Calculated properties

Within transition-state theory on rev-vdW-DF2//r2SCAN+rVV10, HfCl4 adsorbed on a full inhibitor layer of butylsilane (bound by SiH3(nBu) → SiC4H11* + ½ H2; 6.1 per nm²), less one molecule per cell, on pristine Cu(111) (1.48 nm² cell, gas at 10 Pa) (remark: not checked against measurements; with estimated vibrations) is found to have a log10 of the fractional coverage of physisorbed or chemisorbed intact molecules in equilibrium with the gas at 250 °C, not counting reactions of -9.6.